RPBE on rescaled r²SCAN geometries predicts that a substrate-free layer, 0.68 nm thick, parallel to the (112) plane of tetragonal niobium arsenide [I4_1md] (6 atomic layers thick, inequivalent surfaces, Nb-terminated top covered by an ordered chlorine overlayer at 3.2 atoms nm⁻²) (remark: functionals differ widely on its moments) has a DOS at EF per conductor atom of 0.481 states/(eV atom).
PBE0-D3(BJ) on r²SCAN+rVV10 geometries gives one triplet O2 molecule in amorphous Ta2O5 (at one cell's lowest site, centred 3.24 Å from the nearest atom of the undisturbed glass, closest contact O to O 2.95 Å) (remark: not checked against measurements; a learned potential made the glass; the search can miss sites where the gas takes an electron or reacts) an incorporation energy E_inc (free-gas reference, negative means bound) of -0.26 eV.
LC-ωPBE-D3(BJ)/SMD//B3LYP-D4 with no outer waters gives the aqueous conversion of [Cd(C4H4O6)(OH)(H2O)2]⁻ (distorted octahedral, singlet, ligand bound by 2 alcohol OH and 1 carboxyl O, protonated at coordinated alcohol O ×2) to [Cd(C4H4O6)(OH)(H2O)]⁻ (tetrahedral, singlet, ligand bound by 1 alcohol OH and 1 carboxyl O, protonated at alcohol O and coordinated alcohol O) (balanced by liquid water; ligand, in any protonation state: L-tartrate) (remark: not checked against measurements) a standard Gibbs energy change at 25 °C of 2.7 kJ/mol.
PBEsol predicts that the Σ5 (310)[001] symmetric tilt grain boundary in CsCl-type NiAl (elongated normal to the grain boundary at 0 K with transverse dimensions constrained, 112-site bicrystal of least width 5.7 Å, boundaries separated by 13 Å, 450 eV plane-wave cutoff, strain based on the clean bicrystal's length, positive values tensile) has a normal stress at 15.75% elongation of 21.1 GPa, a normal stress at 16.5% elongation of 15.2 GPa, a normal stress at 24% elongation of 15.1 GPa and a normal stress at 27% elongation of 15.9 GPa.
PBEsol on rescaled r²SCAN geometries gives (111) cleavage through a layer of substitutional Al on Cu sites in cubic copper [Fm-3m] (Al areal density 18.09 nm⁻², i.e. 1 per 2D primitive cell, uncharged cell, interlayer spacing 2.06 Å at the cut) (remark: not checked against measurements) an ideal work of separation to form two relaxed surfaces of 2.66 J/m².
B3LYP-D4/C-PCM predicts that the second transition state in the aqueous cleavage of the Si-C bond of SiF3-CF3 (a cluster model of a low-k film, as made or after a plasma) by F⁻ (3 further explicit waters, etchant at 1 mol/L, associative path; at this point: Si-O forms) has a d(Si–C) for the bond to the leaving group of 1.976 Å, a magnitude of the imaginary vibrational frequency of 74 cm^-1, a Si-O distance (forming bond) of 3.131 Å and a ∠(incoming group···central atom–leaving group) of 93 °.
r²SCAN predicts that an H atom (neighbours Ga at 1.66 Å (which has 3 O), Ga at 1.73 Å (3 O); nearest O at 2.72 and 2.73 Å) at an O vacancy holding one H (charge +1; as H on metal; the missing O was bonded to 3 Ga; nearest metals Ga at 1.6 Å, Ga at 1.9 Å, Ga at 3.0 Å, Ga at 3.2 Å and Ga at 3.6 Å) in amorphous gallium zinc oxide with an atomic Ga:Zn ratio of 5:1 (remark: such values missed their lab check, which had only other elements; a learned potential made the glass; includes a lasting rearrangement of the glass) has a ²H quadrupole coupling constant C_Q of 0.096 MHz and a quadrupolar asymmetry parameter ηQ of 0.11.
r²SCAN on HSE06 geometries predicts that a pair made of La on the Hf site and Zr on the Hf site in monoclinic hafnium oxide (q = +2, S = 3/2, approximately C1 symmetry) has an integrated spin density summed over all Hf sites of -0.09 electrons, an integrated spin density summed over all La sites of 0.04 electrons, an integrated spin density summed over all O sites of 3.07 electrons and an integrated spin density summed over all Zr sites of -0.02 electrons.
r²SCAN + T-matrix and Boltzmann transport predicts that interstitial Cu in AlSb [F-43m] (charge +1, no free-carrier scattering) (remark: this method missed its lab check on dopants that give free carriers; the defect's scattering is probably a little low) has a n_defect for a 10% reduction in κL at 300 K of 6.4e+18 cm^-3 and a n_defect for a 50% reduction in κL at 300 K of 9.1e+19 cm^-3.
r²SCAN gives Fe on In's site at the antiphase boundary on (110) in InP [F-43m] (after sliding sideways from the ideal structure, charge 0) (remark: not checked against measurements; an electronic state is unsure; the reference site may not be converged; the guest's magnetic state differs between sites) a segregation energy at the site closest to the fault plane (negative = bound) of 0.004 eV.
r²SCAN+rVV10 predicts that the band of the rock of CH3 bonded to Si (mixed with the antisymmetric Si-C stretch of CH3 bonded to Si; the lower in wavenumber of 2 such; 3 modes per cell) at the reacting site after the step SiMe3(NMe2) → SiMe3* + NMe2* on uncovered (111) face of rhodium (computational cell 1.0 nm² in area) (remark: the product may have lower forms) has a portion of the band attributable to the stated motion of 69 %.
r²SCAN ΔSCF on r²SCAN+rVV10 geometries predicts that an O atom (in a molecule with no bond to the surface; bonded to H and O; donating an H bond to O; one of 2 alike) of intact adsorbed H2O2 on trimethylsilylated α-cristobalite SiO2(101) (2.4 OSiMe3/nm², 2.4 OH/nm²) (surface concentration Γ = 0.61 nm⁻²) (remark: its lab check passed, but had no case like this; one of several forms of this termination; at best metastable, as a reacted form is lower; less sure, as electrons probably drifted into a level that the hole pulls down) has an O 1s binding energy (referenced to the vacuum level of the adsorbate-free surface, calibrated to one measured line) of 538.42 eV, a ΔBE(O 1s) vs. the substrate peak of 1.15 eV and an O 1s final-state shift vs. the substrate line of 0.23 eV.